Ta2WVS8 (Pmm2), neutral F interstitial, 24-atom cell, from the pure elements by HSE06+D3(BJ) (remark: doubtful: it includes the strain energy of another functional's geometry) → energy of formation -1.2 eV
cadmium iodide (CdI2), freestanding sheet by HISS → valence band maximum below the vacuum level 7.4 eV
V2GaC (P63/mmc), (10-10) surface, 12.6 Å film by HISS → vacuum work function 3.8 eV
cobalt selenide (Co2Se3), (0001)-cut slab, about 10 Å thick, with manganese in place of the outermost cobalt by r²SCAN (remark: doubtful: the cells may differ in a second way, such as a distortion that only some of them made, so their differences needn't come from the stated change) → average DOS within approximately ±0.2 eV of the Fermi level 0.292 states/eV per atom
Y-Ag-In compound YAgIn5 (No. 123) by r²SCAN → a 4.817 Å, lattice constant c 7.417 Å
Y4Zn2Ge2AsN7 (No. 6), long dopant–dopant distance by PBEsol → defect pairing energy (negative when pairing is favourable) 1.136 eV
ordered CdS0.4Se0.6 (No. 119), (100) surface plane, 6.3 Å thick film by HSE06 → average nearest-neighbor distance 2.551 Å, slab thickness between the outermost nuclei 4.660 Å, minimum distance between any two atoms 2.475 Å
In4Ga4Se5Te3 (No. 6), neutral Te on the Se site (Te_{Se}) (site 2 of 5), 32-atom simulation cell by PBEsol+D3(BJ) → calculated widest gap in the density of states around EF 0.381 eV, calculated gap between the highest occupied and lowest unoccupied levels 0.381 eV
Sc6Co3AsP2 (C2) by SevenNet-0 (machine-learned potential) → formation energy from the elements -0.9 eV per atom
cesium rubidium iridium oxide (CsRb2IrO4) (No. 119), S atom occupying an O lattice site (S_{O}), sublattice concentration 1/16 by HSE06 → energy of substitution 1.6 eV
chromium gallium carbide (Cr3GaC) (No. 63), (110) surface plane, 10.9 Å thick film by BEEF-vdW (remark: doubtful) → average DOS within approximately ±0.2 eV of the Fermi level 0.873 states/eV per atom, spin polarization ratio near the Fermi energy 9.17 %, highest spin moment of any atom 2.342 μB
Ag-In compound Ag5In4 (No. 2), neutral Ag on the In site (Ag_{In}) (next to 9 Ag and 3 In), 36-atom supercell, In-rich conditions by SOGGA (remark: doubtful: it includes the strain energy of another functional's geometry) → energy of formation 0.2 eV
cadmium tin telluride (CdSn2Te3) (No. 139), (100) surface plane, 8.8 Å thick film by HSE06 (remark: doubtful: this k-mesh is coarse for a metal) → valence band maximum below the vacuum level 4.8 eV
CaSn2O4 (Imma), Sb substituting for Sn (6-fold site), 1 in 8 by PBEsol+D3(BJ) → energy of substitution 1.8 eV
Ti4Mo3, (10-11) film, about 11 Å thick ({433} on the underlying cubic axes), with Nb for the outermost Ti by PBEsol → vacuum work function 3.5 eV
yttrium molybdenum oxide (YMoO3) (No. 62) by HSE06 (remark: not the ground state) → average volume per atom 12 Å3/atom